Task: estimate the r2SCAN+SOC result for Ba2SrInO (P4/mmm).
Answer: density of electronic states g(E) within roughly 0.4 eV on either side of the Fermi level 0.616 states/eV per atom

Task: estimate the HSE result for substitutional vanadium on the Cr site in Au2 Cr1 Pd3 (P2/m) (1 in every 4 substituted).
Answer: density of electronic states g(E) within roughly 0.4 eV on either side of the Fermi level 0.349 states/eV per atom, spin polarisation near the Fermi level -4.47 %, net spin magnetisation per cell 1.483 μB and maximum spin magnetic moment on a single atom 3.730 μB

Task: estimate the r²SCAN result for LaAg2Sn (P63/mmc).
Answer: density of electronic states g(E) within roughly 0.4 eV on either side of the Fermi level 0.580 states/eV per atom

Task: estimate the HSE result for substitutional Au on the Ag site (site 2 of 3) in Ag5 Pt1 (P-6m2) (1 in every 20 substituted) (remark: doubtful).
Answer: density of electronic states g(E) within roughly 0.4 eV on either side of the Fermi level 0.293 states/eV per atom

Task: estimate the vdW-DF2 result for Au8 Hf1 (I4/mmm).
Answer: density of electronic states g(E) within roughly 0.4 eV on either side of the Fermi level 0.484 states/eV per atom

Task: estimate the MS-PBEl result for Ba5Bi2P (P-1).
Answer: density of electronic states g(E) within roughly 0.4 eV on either side of the Fermi level 0.566 states/eV per atom

Task: estimate the DFT-LDA result for Al3 Ir1 (P6<sub>3</sub>/mmc).
Answer: density of electronic states g(E) within roughly 0.4 eV on either side of the Fermi level 0.229 states/eV per atom

Task: estimate the r2SCAN+SOC result for substitutional Pb on the In site in In1 Mg1 Pt2 (P4/mmm) (1 in every 8 substituted).
Answer: density of electronic states g(E) within roughly 0.4 eV on either side of the Fermi level 0.293 states/eV per atom

Q: What does r²SCAN give for substitutional Mn on the Ni site (next to 8 Fe and 4 Ni) in Fe3 Ni3 Pt1 (I4mm) (1 in every 15 substituted)?
A: The density of electronic states g(E) within roughly 0.4 eV on either side of the Fermi level is 0.871 states/eV per atom, the spin polarisation near the Fermi level is -61.78 %, the net spin magnetisation per cell is 56.88 μB and the maximum spin magnetic moment on a single atom is 3.324 μB.

Task: estimate the rev-vdW-DF2 result for S substituting for Te (site 1 of 3) in Pt2Te3 (R-3m) (4.17% S).
Answer: density of electronic states g(E) within roughly 0.4 eV on either side of the Fermi level 0.337 states/eV per atom

Q: What does r2SCAN+SOC give for substitutional S on the P site in Bi1 P1 Ti2 (P6<sub>3</sub>/mmc) (1 in every 8 substituted)?
A: The density of electronic states g(E) within roughly 0.4 eV on either side of the Fermi level is 0.483 states/eV per atom.

Task: estimate the HSE result for a neutral Ni-on-Co antisite in FeCo3Ni3 (P63/m) (28-atom cell) (remark: doubtful: the cells may be in different spin or electronic states, so their differences needn't come from the stated change).
Answer: density of electronic states g(E) within roughly 0.4 eV on either side of the Fermi level 0.298 states/eV per atom, spin polarisation near the Fermi level -28.66 %, net spin magnetisation per cell 41.74 μB and maximum spin magnetic moment on a single atom 3.303 μB